Computed values

Cu<sub>2</sub>NbTi<sub>3</sub> (No. 123), -1.2% biaxial strain parallel to (100)
functional: PBEsol
mean density of states in a window of roughly ±0.2 eV centred on E<sub>F</sub>: 1.450 states/eV per atom
mean in-plane normal stress in the tension-positive convention: -0.305 GPa

IrLaLu<sub>5</sub>Se<sub>2</sub> (No. 38)
functional: MS-PBEl
mean density of states in a window of roughly ±0.2 eV centred on E<sub>F</sub>: 0.745 states/eV per atom

Ca<sub>3</sub>Ga<sub>4</sub>Si<sub>2</sub> (No. 12), +2% axial strain in the [100] direction
functional: PBEsol
mean density of states in a window of roughly ±0.2 eV centred on E<sub>F</sub>: 0.301 states/eV per atom
strain energy: 1.915 meV/atom
uniaxial stress (tension positive): 1.562 GPa

perovskite LaNiO<sub>3</sub> (No. 167)
functional: TM
mean density of states in a window of roughly ±0.2 eV centred on E<sub>F</sub>: 0.310 states/eV per atom

Cu<sub>4</sub>NiPt<sub>2</sub>Rh (No. 139)
functional: HSE06
mean density of states in a window of roughly ±0.2 eV centred on E<sub>F</sub>: 0.599 states/eV per atom

Se<sub>2</sub>TaZr (No. 194)
functional: BEEF-vdW
mean density of states in a window of roughly ±0.2 eV centred on E<sub>F</sub>: 1.038 states/eV per atom

FeNi7 (P-6m2)
functional: HSE06
mean density of states in a window of roughly ±0.2 eV centred on E<sub>F</sub>: 0.292 states/eV per atom
spin polarization ratio near the Fermi energy: -36.75 %
maximum local spin moment: 3.486 μ_B

AgAuIr<sub>8</sub> (No. 10)
functional: r2SCAN+SOC
mean density of states in a window of roughly ±0.2 eV centred on E<sub>F</sub>: 0.830 states/eV per atom